First-principles data

We ran DFT-PBEsol on HfV3P2 (space group I4mm) (biaxially strained by +0.75% in the (110) plane) and found that its cell volume per atom is 13.8 Å^3/atom.
When Mg2NiAg3 (space group R-3m) is calculated with hybrid DFT (HSE06), the density of states within about 0.2 eV of the Fermi energy is 0.325 states/eV per atom.
When ordered HgS0.8Se0.2 (space group I4/mmm) is calculated with DFT-PBEsol, the density of states within about 0.2 eV of the Fermi energy is 0.438 states/eV per atom.
We ran PET-OMat-S (machine-learned potential) on Y3AsS2 (space group P-3m1) and found that its cell volume per atom is 22.3 Å^3/atom.